amorphous 5:1:6 indium-gallium-zinc oxide, Zn atom (bonded to 4 O; 2.89 Å from the defect) at an O vacancy with one H 2.5 Å away (charge -1; as H on metal; the missing O was bonded to 3 In; the metals nearest to the vacant site are In at 1.9 Å, In at 2.2 Å, In at 2.4 Å, In at 2.5 Å and Ga at 3.6 Å) | r2SCAN meta-GGA (remark: not checked against measurements; a learned potential made the glass; it may ionize in a larger cell; metals trap two of the electrons, and in HSE06 such forms are almost never as stable as charge +1; includes a lasting rearrangement of the glass; without the cell's charged background, about 0.2 eV higher per unit of positive charge; with the core hole its sign may differ) | initial-state Zn 1s core-level binding energy shift relative to the Zn average in the defect-free film: -0.31 eV | initial-state Zn 1s core-level binding energy shift relative to the same atom in the defect-free structure: 0.23 eV
amorphous 1:4:1 indium-gallium-zinc oxide, Zn atom (bonded to 4 O; 3.61 Å from the defect) at an O vacancy holding two H (charge 0; as two H on metals; the missing O was bonded to 2 Ga and 1 Zn; nearest metals Ga at 1.8 Å, Ga at 2.4 Å, Zn at 2.6 Å, Ga at 3.0 Å and Ga at 3.6 Å) | r2SCAN meta-GGA (remark: not checked against measurements; a learned potential made the glass; includes a lasting rearrangement of the glass; with the core hole its sign may differ) | initial-state Zn 1s core-level binding energy shift relative to the Zn average in the defect-free film: 0.06 eV | initial-state Zn 1s core-level binding energy shift relative to the same atom in the defect-free structure: 0.07 eV
amorphous Ga-Zn mixed oxide with a molar Ga-to-Zn ratio of 1:5, Zn atom (with a share of the trapped electrons; neighbours O at 2.00, 2.00 and 2.09 Å; nearest metal Zn at 2.43 Å; 2.25 Å from the defect) at interstitial H (charge -1; as a hydroxyl; nearest metals Zn at 2.2 Å, Zn at 2.4 Å, Zn at 2.4 Å, Zn at 2.4 Å and Zn at 2.8 Å) | r2SCAN meta-GGA (remark: not checked against measurements; a learned potential made the glass; it may ionize in a larger cell; metals trap two of the electrons, and in HSE06 such forms are almost never as stable as charge +1; includes a lasting rearrangement of the glass; without the cell's charged background, about 0.2 eV higher per unit of positive charge; with the core hole its sign may differ) | initial-state Zn 1s core-level binding energy shift relative to the Zn average in the defect-free film: 0.25 eV | initial-state Zn 1s core-level binding energy shift relative to the same atom in the defect-free structure: 0.32 eV
amorphous In-Zn mixed oxide with a molar In-to-Zn ratio of 1:2, Zn atom (bonded to 4 O; to 5 O without the defect; 3.47 Å from the defect) at interstitial H (charge -1; as a hydroxyl; nearest metals Zn at 2.2 Å, Zn at 2.2 Å, Zn at 2.6 Å, In at 2.7 Å and In at 2.9 Å) | r2SCAN meta-GGA (remark: not checked against measurements; a learned potential made the glass; it may ionize in a larger cell; metals trap two of the electrons, and in HSE06 such forms are almost never as stable as charge +1; without the cell's charged background, about 0.2 eV higher per unit of positive charge; with the core hole its sign may differ) | initial-state Zn 1s core-level binding energy shift relative to the Zn average in the defect-free film: -0.17 eV | initial-state Zn 1s core-level binding energy shift relative to the same atom in the defect-free structure: -0.25 eV